Crystal  Space group  System  Method  r²SCAN adsorption energy E_ads of molecularly adsorbed NH3 [eV]
(010) HfCu6Zn2Ga4 surface  Immm  -  r²SCAN  -1.23
Th4Ge3Bi  Pm-3m  (100) surface  r²SCAN  -1.04
(10-10) ErScBi2 surface  P-3m1  -  r²SCAN  -1.30
(010) CrB-type scandium monosilicide surface  Cmcm  -  r²SCAN  -0.91